Crystal & Case & Functional & Remark & Result \\
\hline
Ga-Zn-O in the amorphous phase (Ga:Zn at. ratio 1:1) & O atom (neighbours Ga at 1.79 Å (which has 4 O), Zn at 1.96 Å (4 O), Zn at 1.99 Å (4 O)), melt-quench model no. 4, without defects, 1 eV smearing, energy calibration from the experimental ZnO peak position & LAK with a full core hole on r2SCAN geometries & not checked against measurements; a learned potential made the glass & σ$_{peak}$ (O K-edge absorption, 1st of 4 peaks) 0.97 Mb; X-ray absorption cross-section σ at the 2nd of 4 O K-edge peaks 0.89 Mb; O K-edge XAS peak height (absolute cross section, 3rd of 4 peaks) 0.41 Mb; O K-edge absorption cross section at the 4th of 4 peaks 0.38 Mb \\
InGaZnO$_4$ (amorphous, quench rate = 3 K/ps) & O atom (neighbours Ga at 1.93 Å (which has 5 O), Ga at 1.99 Å (5 O), In at 2.26 Å (6 O), In at 2.27 Å (6 O); 1.67 Å from the defect) at an O vacancy (charge +2; the missing O was bonded to 3 Ga; nearest metals Ga at 1.6 Å, Ga at 2.1 Å, Ga at 2.7 Å, Ga at 2.7 Å and In at 3.2 Å), smeared by 1 eV, energy axis anchored to the peak position measured for ZnO & r2SCAN with half a core hole & not checked against measurements; a learned potential made the glass; includes a lasting rearrangement of the glass & σ$_{peak}$ (O K-edge absorption, 1st of 2 peaks) 1.26 Mb; X-ray absorption cross-section σ at the 2nd of 2 O K-edge peaks 1.06 Mb \\
Ga-Zn-O in the amorphous phase (Ga:Zn at. ratio 5:1) & O atom (neighbours Ga at 1.80 Å (which has 4 O), Ga at 1.87 Å (5 O), Ga at 2.12 Å (6 O)), melt-quench model no. 7, without defects, 1 eV smearing, energy calibration from the experimental ZnO peak position & r2SCAN with half a core hole & not checked against measurements; a learned potential made the glass & σ$_{peak}$ (O K-edge absorption, 1st of 3 peaks) 1.44 Mb; X-ray absorption cross-section σ at the 2nd of 3 O K-edge peaks 0.96 Mb; O K-edge XAS peak height (absolute cross section, 3rd of 3 peaks) 0.52 Mb \\
In-Ga-O in the amorphous phase (In:Ga at. ratio 2:1) & O atom (neighbours Ga at 1.88 Å (which has 4 O), In at 2.27 Å (5 O), In at 2.28 Å (6 O), In at 2.30 Å (6 O)), melt-quench model no. 5, without defects, 1 eV smearing, energy calibration from the experimental ZnO peak position & r2SCAN with a full core hole & not checked against measurements; a learned potential made the glass & σ$_{peak}$ (O K-edge absorption, 1st of 2 peaks) 1.18 Mb; X-ray absorption cross-section σ at the 2nd of 2 O K-edge peaks 0.94 Mb \\
Ga-Zn-O in the amorphous phase (Ga:Zn at. ratio 1:2) & O atom (neighbours Ga at 1.88 Å (which has 4 O), Zn at 1.97 Å (4 O), Zn at 2.02 Å (4 O), Zn at 2.42 Å (5 O)), melt-quench model no. 7, without defects, 1 eV smearing, energy calibration from the experimental ZnO peak position & LAK with a full core hole on r2SCAN geometries & not checked against measurements; a learned potential made the glass & σ$_{peak}$ (O K-edge absorption, 1st of 3 peaks) 0.99 Mb; X-ray absorption cross-section σ at the 2nd of 3 O K-edge peaks 0.81 Mb; O K-edge XAS peak height (absolute cross section, 3rd of 3 peaks) 0.63 Mb \\
In-Ga-O in the amorphous phase (In:Ga at. ratio 1:2) & O atom (neighbours Ga at 1.81 Å (which has 4 O), In at 2.10 Å (6 O), In at 2.11 Å (6 O); 3.83 Å from the defect) at an O vacancy (charge +2; the missing O was bonded to 1 In and 2 Ga; nearest metals Ga at 1.8 Å, Ga at 2.2 Å, In at 2.7 Å, Ga at 3.5 Å and Ga at 3.5 Å), smeared by 1 eV, energy axis anchored to the peak position measured for ZnO & r2SCAN with a full core hole & not checked against measurements; a learned potential made the glass; includes a lasting rearrangement of the glass & σ$_{peak}$ (O K-edge absorption, 1st of 2 peaks) 1.18 Mb; X-ray absorption cross-section σ at the 2nd of 2 O K-edge peaks 0.90 Mb \\
amorphous indium gallium zinc oxide with an atomic ratio of In:Ga:Zn = 3:2:1 & O atom (neighbours Ga at 1.88 Å (which has 4 O), Zn at 1.97 Å (4 O), In at 2.05 Å (5 O); 2.72 Å from the defect) at an O vacancy (charge 0; the missing O was bonded to 1 In and 2 Ga; nearest metals Ga at 1.5 Å, In at 1.9 Å, Ga at 2.2 Å, Ga at 3.4 Å and Ga at 3.5 Å), smeared by 1 eV, energy axis anchored to the peak position measured for ZnO & r2SCAN with half a core hole & not checked against measurements; a learned potential made the glass & σ$_{peak}$ (O K-edge absorption, 1st of 3 peaks) 1.26 Mb; X-ray absorption cross-section σ at the 2nd of 3 O K-edge peaks 0.83 Mb; O K-edge XAS peak height (absolute cross section, 3rd of 3 peaks) 0.57 Mb \\
amorphous indium gallium zinc oxide with an atomic ratio of In:Ga:Zn = 1:3:2 & O atom (neighbours Ga at 1.83 Å (which has 4 O), Ga at 1.85 Å (4 O), Zn at 1.96 Å (4 O)), melt-quench model no. 7, without defects, 1 eV smearing, energy calibration from the experimental ZnO peak position & r2SCAN with half a core hole & not checked against measurements; a learned potential made the glass & σ$_{peak}$ (O K-edge absorption, 1st of 2 peaks) 1.22 Mb; X-ray absorption cross-section σ at the 2nd of 2 O K-edge peaks 1.20 Mb \\